{"formula": "Mg2Ni3O8", "sg": "No. 12", "case": "Cu-on-Ni substitution (Cu_Ni)", "xc": "the study of a defect (r2SCAN, along one configuration coordinate)", "defect emission linewidth (FWHM) at T = 300 K [eV]": 0.31, "Huang–Rhys parameter S of the defect center": 5.2}
{"formula": "ThPd", "sg": "No. 62", "xc": "r2SCAN meta-GGA", "magnetic moment per atom [μB per atom]": 0.00}
{"formula": "Hf4ZrC5", "sg": "No. 87", "xc": "DFT (PBEsol)", "mass density [g/cm³]": 11.66, "formation energy ΔEcp relative to the most competing phases [meV/atom]": 2, "total DOS at the Fermi energy [per eV per atom]": 0.14}
{"formula": "Y3Zn7Ga4", "sg": "No. 12", "case": "C in an interstitial position (C_i)", "xc": "r2SCAN meta-GGA", "interstitial carbon binding energy [eV]": -1.42, "excess volume of the cell with one added C atom over the pristine cell [Å³]": 10.3, "change in the cell's net magnetic moment due to a single carbon interstitial [Bohr magnetons]": 0.00}
{"formula": "AgAuSe4", "sg": "No. 11", "xc": "r2SCAN meta-GGA", "compression modulus [GPa]": 32}
{"formula": "Ti4Ni2P3", "sg": "No. 38", "case": "Se in an interstitial position (Se_i)", "xc": "r2SCAN meta-GGA", "interstitial selenium binding energy [eV]": -2.92, "excess volume of the cell with one added Se atom over the pristine cell [Å³]": 24.2, "change in the cell's net magnetic moment due to a single selenium interstitial [Bohr magnetons]": 0.00}
{"formula": "Ba4Nb2WO12", "sg": "No. 166", "xc": "derived from a search for surface states (r2SCAN)", "bulk bandgap retention at the surface with a semilocal functional [%]": 98}
{"formula": "LuCuO3", "sg": "Pnma", "xc": "r2SCAN meta-GGA", "compression modulus [GPa]": 152}